Computed values

Calculations on Mo2Si8WZr (P4/mmm) with DFT-r2SCAN yield a resistivity at 300 K of 23.9 μΩ cm. With DFT-HSE06, we obtain for Ba2H8PdPt (C2/m) a computed band gap of 2.96 eV.